{"compound": "rhombohedral Ca3YRhO6 (calcium yttrium rhodium oxide)", "space_group": "R-3c, no. 167", "method": "DFT (r2SCAN)", "cV(298 K) [J/(g K)]": 0.546}